[DFT-r2SCAN] La₆Au₃Cd₂Cu₁₀Sn₉ in C2, mid pair: shortest Cd–Cd distance = 4.326 angstrom
[DFT-r2SCAN] CoPt₃Ni₂Al₅Cd in C2/m, near configuration (remark: not the ground state): shortest Cd–Cd distance = 2.796 angstrom